Simulation summary

polar orthorhombic hafnia (No. 29), interstitial boron atom
functional: DD-RSH-CAM
remark: a lower state may be missing; this method missed its lab check
charge-state transition level (3+/+) referenced to the VBM: 4.98 eV
charge-state transition level (3+/+) under the CBM: 2.12 eV
charge-state transition level (+/-) referenced to the VBM: 5.05 eV
charge-state transition level (+/-) under the CBM: 2.06 eV